Simulation summary

CuCl (bulk) [F-43m], etch reaction CuCl(s) + CF3COOH(g) → Cu(CF3COO)(g) + HCl(g); ωB97M-V//r2SCAN+rVV10 (remark: only r2SCAN+rVV10 has a lab check's verdict); energy change of the overall reaction per etched atom 2.89 eV
fluorinated (-111) facet of m-ZrO2 carrying 18.0 F per square nanometre, reaction Zr* + 4 F* + 3 Sn(acac)2(g) → Zr vacancy + ZrF(acac)3(g) + 3 SnF(acac)(g) at a top Zr atom (originally bonded to 6 F; already out on the surface, 6.4 Å from its lattice site), rebuilt surface structure, A_cell = 1.33 nm²; HSE06-D3(BJ)//r2SCAN+rVV10 (remark: r2SCAN+rVV10 missed its lab check on which materials etch; the surface has many rebuilt forms, and lower ones may exist; the surface is metastable, as it has a lower form); energy change of the overall reaction per etched atom 1.63 eV